Computed values

PBEsol run on F diffusion in the Ir bulk (remark: the same calculation in r2SCAN missed its lab check) finished: activation energy of diffusion, E_a, with any defect formation energy included = 3.27 eV